Y2O3 (Pccn)
functional: SevenNet-l3i5 (machine-learned potential)
relative energy E_rel (reference: P42/mcm structure): -168.5 meV per atom

monoclinic TiZr2HfO8 (Pm, monoclinic), +1.5% equibiaxial strain in (001)
functional: PBE
average volume per atom: 20 Å³/atom